Calculated properties

NbLi2PO6 (space group #146) was studied in PBE, where its crystal density equals 3.941 g/cm³, its average distance from each atom to its closest neighbor equals 1.820 Å, its length of lattice vector a equals 4.955 Å, its unit cell dimension c equals 13.90 Å and its average P-site bond length (6 nearest neighbors) equals 1.742 Å.

Within PBEsol, ScInZn3O6 (space group #160) (on the lattice of Zn3InAlO6) is found to have a me* of 0.24 m_0.